PBEsol on HSE06 geometries predicts that a Si vacancy (charge +1; spin moment 1 μB; 0.7 Å into the 4H-SiC from the interface; nearest its centre are C at 0.4 Å, O at 1.4 Å and C at 1.6 Å) in a stack of SiO2 on 4H-SiC(11-20) (remark: atoms' shifts narrowly missed their lab check; one small model of the interface; includes a wider rearrangement of the stack; atoms move off their sites) has a change in Si 2p binding energy on introducing the defect (initial-state model, single atom, lower in value of 2 kinds of site 3.1 Å from the defect centre) of 0.38 eV, a defect-induced initial-state Si 2p binding-energy shift for one atom 3.1 Å from the defect center (higher-valued of 2 site types at that distance) of 0.59 eV, a Si 2p ΔBE due to the defect (initial state, single atom, r = 3.2 Å from the defect centre) of 1.41 eV, a Si 2p ΔBE due to the defect (initial state, single atom, r = 3.3 Å from the defect centre) of 0.53 eV and a C 1s ΔBE due to the defect (initial state, single atom, r = 3.6 Å from the defect centre) of 0.79 eV.